Formula, Case, Functional, Remark, Largest local magnetic moment (spin contribution) [Bohr magnetons]
vanadium trichloride, two-dimensional crystal, HSE06 hybrid DFT, "doubtful: the cells may be in different spin or electronic states, so their differences needn't come from the stated change", 1.888